optB88-vdW predicts that the neutral N_i defect in As in P-3m1, No. 164 (relative to the pure elements, supercell of 36 atoms) (remark: doubtful: it includes the strain energy of another functional's geometry) has an E_form of 2.2 eV.
HISS gives the Ga2CoMg (010) surface in P21/c, No. 14 (slab thickness = 10.7 Å) (remark: doubtful: it includes the strain energy of another functional's geometry) a surface formation energy of 1.7 J m⁻².